cubic Y2O3 (space group Ia-3), N on O's site next to N on O's site, charge -1, spin 1/2, about C2 symmetry, nucleus: Y with 5 O at 2.25 to 2.35 Å and 1 N at 2.35 Å, 2.35 Å from the atom with the most spin, mean of 2 alike; DD-PBE0 on HSE06 geometries (remark: this charge is never the stable one; the isotropic part lacks core polarization); isotropic HFCC of ⁸⁹Y: -28.5 MHz; ⁸⁹Y uniaxial hyperfine constant (A∥ − a_iso)/2: -5.09 MHz